Calculated properties

α-quartz silica (P3$_{2}$21), Cu-Ga pair (Cu$_{\mathrm{i}}$–Ga$_{\mathrm{Si}}$), charge +1, spin 1/2, about C1 symmetry, nucleus: O with 2 Si at 1.63 to 1.64 Å, 2.67 Å from the atom with the most spin by HSE -> site-projected net spin of p character (PAW sphere) 0.009 electrons
amorphous InGaZnO$_{4}$ with a surface OH density of 6.9 nm⁻², gain peak (mostly the antisymmetric C-H stretch of CH3 bonded to C) in the infrared difference spectrum (after less before, reacting groups only, field normal to the surface, 20 cm-1 line width) of the step O-AlMe(OiPr)* + H2O → O-Al(OH)(OiPr)* + CH4 (earlier: AlMe2(OiPr) monomer binds at O-H and loses Me as CH4), 1.2 nm² supercell by r²SCAN+rVV10 (remark: such values missed their lab check in r2SCAN+rVV10; one small patch, and a learned potential made the glass; the product may have lower forms) -> harmonic normal-mode frequency 3103 cm⁻¹
wurtzite gallium nitride (P6$_{3}$mc), Mn-Al pair (MnGa–AlGa), charge -1, spin 5/2, about C1 symmetry, nucleus: Mn with 4 N at 2.07 to 2.08 Å, part of the defect and with the most spin by HSE (remark: transition-metal guests' couplings missed their lab check; the orbital term is left out, and may be large) -> ⁵⁵Mn principal hyperfine coupling constant of smallest magnitude -108 MHz, ⁵⁵Mn principal hyperfine coupling constant of intermediate magnitude -108 MHz, ⁵⁵Mn principal hyperfine coupling constant (largest in magnitude) -109 MHz, core-polarisation part of the ⁵⁵Mn Fermi contact term -224 MHz
otherwise H-saturated Si(110) surface, band of the Si-H stretch of SiH bonded to three Si (mixed with the Ge-H stretch of GeH3 bonded to Si; 3 modes per cell) at the reacting site after the step Ge2H6(g) → GeH3* + GeH3* (at two bonded surface atoms (bare Si and bare Ge)), 1.3 nm² supercell by rev-vdW-DF2 (remark: the product may have lower forms) -> mean length of the bonds involved in the stretch 1.504 Å
monoclinic hafnium oxide (P2$_{1}$/c), Sc-F pair (ScHf–FO), global-minimum configuration found for each charge state by HSEsol (remark: not checked against measurements) -> relaxation volume at charge -1, Fermi level at the top of the valence band 4.3 Å^3, relaxation volume ΔV$_{rel}$ of the -1 charge state, Fermi energy at the conduction band edge 2.5 Å^3
bixbyite indium oxide (Ia$\bar{3}$), Zn replacing In (ZnIn), 6-fold O-coordinated In site, mean distance 2.19 Å, total magnetic moment 1 μB for q = 0 and 0 μB for q = -1, metastable configuration for q = 0 by HISS (remark: the same atoms are lower as another defect; the carrier changes its orbital on the way; the host also self-traps holes; such barriers missed their lab check, and real ones can be far lower) -> E$_{b}$ (Marcus), hole capture, q = -1 0.00 eV
the gas-phase ligand exchange GaF3 + SiH(CH3)3 → GaHF2 + SiF(CH3)3 by transition-state theory with Eckart tunneling on PBE0-D3(BJ)//ωB97X-D3(BJ) (remark: not checked against measurements; overstated, as the saddle lies below the reactants) -> log₁₀ of the rate coefficient in cm³ molecule⁻¹ s⁻¹ at 100 °C in the high-pressure limit -11.8, log₁₀ of the rate coefficient in cm³ molecule⁻¹ s⁻¹ at 200 °C in the high-pressure limit -12.3, log₁₀ of the rate coefficient in cm³ molecule⁻¹ s⁻¹ at 300 °C in the high-pressure limit -12.7, log₁₀ of the rate coefficient in cm³ molecule⁻¹ s⁻¹ at 400 °C in the high-pressure limit -12.9
gaseous InH3(AsH3)⁻, doublet, rearranged, anion of: (arsine)trihydridoindium by ωB97X-D3(BJ) -> distance between the closest pair of indium and hydrogen atoms 1.771 Å, R_In–As 3.916 Å
otherwise clean Si$_{0.5}$Ge$_{0.5}$(001)-(2×1) coherently strained to Si (−2.0% strain), reaction PHC(CH3)3* → PC(CH3)3* + H* (decomposition of an adsorbed fragment; the group's H moves to a surface Ge atom that is three or more bonds from its site, and its P atom bonds to a surface Si atom that is two bonds from its site) at the two atoms of one dimer (Si-PHC(CH3)3 and Si-H), surface cell area 2.36 nm² by HSE06-D3(BJ)//r²SCAN+rVV10 (remark: not checked against measurements; one random arrangement of the alloy) -> energy of reaction -0.04 eV, E$_{rxn}$ to the product, at the best site located -0.32 eV
initially bare 4H-SiC(11-20), after adsorbing 22.4 O per nm², reaction O(g) → O(surface), 1.07 nm² cell by HSE06//r²SCAN+rVV10 (remark: r2SCAN+rVV10 missed its lab check on metals; a lower structure may exist; a rebuilt layer, which a real surface needn't reach) -> coverage-averaged reaction energy, 0 → this coverage -6.18 eV
β-Si3N4(0001) with 6.0 Si-H and 6.0 NH per nm², surface Si atom (bonded to 3 N, and to O of the adsorbate; 0.2 Å below the adsorbate-free surface's top heavy atom) beside reacted O2 (turned into HO2 (with H from the slab, on Si)), coverage 0.67 per nm² by HSE06 ΔSCF on r²SCAN+rVV10 geometries (remark: its lab check passed, but had no case like this; other products may be lower) -> E$_{B}$(Si 2p3/2) (adsorbate-free surface E$_{vac}$ = 0, calibrated to one experimental line) 105.91 eV, Si 2p3/2 BE shift from the substrate signal 0.30 eV
gallium antimonide (F$\bar{4}$3m), substitutional Be on the Ga site at the Ga-core 30° Shockley partial, Burgers vector 1/6⟨112⟩, line along ⟨110⟩, glide plane (111), core structure: glide set, with its core atoms paired along the line, one defect per 17.3 Å of line by r²SCAN (remark: this method missed its lab check in Si; only the best place tried, as it's hardly bound or is repelled; includes the potential of a charged line, which depends on the cell) -> segregation energy to the dislocation for charge state -1, sign chosen so that positive means attraction -0.08 eV
2H-WSe$_{2}$ (P63/mmc) with 6.25% of the Se atoms replaced by S (2.0×10²¹ cm⁻³), layered bulk, periodic dopants (q = 0), undoped r2SCAN+rVV10 cell, w/o SOC by HSE06 on r²SCAN+rVV10 geometries (remark: this method missed its lab check) -> theoretical change in the gap between the host-like VBM and CBM on doping 0.005 eV
amorphous In-Ga-Zn oxide (In:Ga:Zn = 1:1:2), Zn atom (bonded to 3 O; 3.58 Å from the defect) at an O vacancy (charge 0; the missing O was bonded to 2 Ga and 1 Zn; nearest metals Ga at 1.5 Å, Ga at 1.7 Å, Zn at 2.0 Å, Zn at 3.5 Å and Ga at 3.6 Å) by r²SCAN (remark: such values missed their lab check; a learned potential made the glass) -> QCC C_Q for Zn-67 53.7 MHz, quadrupole asymmetry parameter η 0.21
added fluorine atom in amorphous Cu$_{50}$Ta$_{50}$, averaged over cells, highest saddle of the easiest percolating path by r²SCAN (remark: a learned potential made the glass) -> fluorine–host closest-approach distance 2.07 Å, coordination number of F 4.3
the reaction N2H4* → 2 NH2* on Ir(111) precovered with 2.9 PF3 per nm², 1.03 nm² cell by RPBE//rev-vdW-DF2 (remark: the barrier may be too low, as DFT didn't follow the whole path; any barrier to entering the layer is left out) -> transition-state energy relative to the gas-phase reactant -0.44 eV